When InAl3As3Sb (Cm, monoclinic) is calculated with LDA, the electron band mass is 0.07 m0.